| Compound | Symmetry | Case | Method | Remark | Result |
|---|---|---|---|---|---|
| rhombohedral ThOHCl | R-3m, #166 | sheet, 2 monolayers | HSE06+D3(BJ) | - | ionization potential (IP) 8.70 eV |
| hexagonal RhB | P63/mmc, #194 | - | r²SCAN+rVV10 | - | density of electronic states g(E) within roughly 0.2 eV on either side of the Fermi level 0.125 states/eV per atom |
| trigonal YAgSe2 | P-3m1, #164 | (11-20) face, 16.1-Å-thick slab | LDA | - | electron affinity 4.12 eV |
| rhombohedral Y8CTe3S3 | R-3m, #166 | substitutional Se on the S site (Se_S), 1/6 substitution | PBEsol | - | substitutional energy 0.68 eV |
| tetragonal NdCuAl3 | I4mm, #107 | - | PBEsol | - | unit-cell parameter a 4.183 Å; c-axis lattice parameter 10.60 Å; mass density 5.170 g/cc; mean nearest-neighbor separation 2.545 Å; smallest interatomic separation 2.367 Å |
| tetragonal Zr2NbCN2 | I4/mmm, #139 | neutral vacant Nb site (Va_Nb), 30 atoms per supercell | r²SCAN-L | - | density of electronic states g(E) within roughly 0.4 eV on either side of the Fermi level 0.227 states/eV per atom |
| rhombohedral HgZn3Se2Te2 | R3m, #160 | substitutional Fe on the Zn site (Fe_Zn) (site 2 of 3), 1/12 substitution | MACE-MPA-0 (machine-learned potential) | - | substitutional energy 1.51 eV |
| HfPtZn | Cmcm | (100) surface, 8.6 Å film | SG4 | - | workfunction 4.39 eV |
| hexagonal GaAl5 | P-6m2, #187 | (11-20) face, 8.5-Å-thick slab | r²SCAN | - | surface energy σ 0.89 J/m2 |
| Sc3AuGa2 | P4/mmm | (110) surface, 7.2 Å film | LDA | doubtful | density of electronic states g(E) within roughly 0.2 eV on either side of the Fermi level 0.957 states/eV per atom |
| triclinic ScSb3Se4Te2 | P1, #1 | neutral vacant Sb site (Va_Sb) (site 3 of 3), 30 atoms per supercell | optB88-vdW | - | calculated largest spacing between adjacent energy levels near the Fermi level 0.810 eV; calculated HOMO-LUMO gap 0.000 eV |
| orthorhombic CaAg2GeF8 | Cmmm, #65 | neutral vacant F site (Va_F) (3-fold site), 24 atoms per supercell | PBEsol | doubtful | calculated largest spacing between adjacent energy levels near the Fermi level 0.633 eV |